Computed values

tetragonal Sn9Ag6GeP12 (I-4, No. 82), temperature: 900, bands: hse06, carriers: electrons, doping: 19
functional: strained cells' stresses (r2SCAN)
longitudinal modulus CL as entered in AMSET: 101 GPa